First-principles data

crystal	symmetry	system	theory	result
rhombohedral HgInAsSe	R3m	O atom occupying an As lattice site, in the growth limit that most favours this defect	r2SCAN+rVV10 with HSE06 band edges	ΔH_f (E_F = E_VBM + E_g/2) 1.17 eV
tetragonal La2RuAgN	P4/mmm	neutral La vacancy, La-rich	r²SCAN	E_form 3.0 eV
orthorhombic SrSnO3	Pnma	Sn vacancy	r2SCAN with HSE06 band edges	charge-state transition level (−3/−4) referenced to the VBM 2.13 eV; charge-state transition level (−3/−4) under the CBM 1.40 eV
zinc-blende SiGe	F-43m	complex formed by the O interstitial and a Ga atom occupying a Si lattice site, modeled as an ordered alloy	HSE06	pair binding energy (Ga_Si′ + O_i^× ⇌ (Ga_Si-O_i)′, positive = bound) -0.02 eV
(100) tetragonal BaS3 surface	P-421m	S-terminated, with BaS beneath, from the bulk band edges	HSE06	electron affinity χ 3.5 eV
(121) orthorhombic LaAlO3 surface	Imma	terminated by 2 O, with O beneath, from the bulk band edges	HSE06	E_vac − E_VBM 7.5 eV
HgZnSe2	Pna21	(010) surface, ending in Se over HgZn	r2SCAN+rVV10	vertical relaxation of surface selenium (negative towards the centre of the slab) 0.17 Å
trigonal RbMgAsI6	P312	H interstitial	r2SCAN+rVV10 with HSE06 band edges	acceptor ionization energy (0/−1) 1.46 eV; charge-state transition level (0/−1) under the CBM 1.76 eV